{"formula": "InGaZnO4 with an amorphous structure", "case": "In atom (bonded to 5 O and 1 H; to 6 O without the defect; 2.14 Å from the defect) at an O vacancy holding two H (charge 0; as two H on metals; the missing O was bonded to 3 In and 1 Zn; nearest metals In at 2.1 Å, In at 2.3 Å, Zn at 2.3 Å, In at 2.4 Å and Zn at 2.9 Å)", "xc": "r2SCAN meta-GGA", "remark": "not checked against measurements; a learned potential made the glass; includes a lasting rearrangement of the glass; with the core hole its sign may differ", "initial-state In 1s binding-energy shift (relative to its element's mean in the defect-free film) [eV]": 0.11, "initial-state In 1s binding-energy shift (relative to the same atom without the defect) [eV]": 0.43}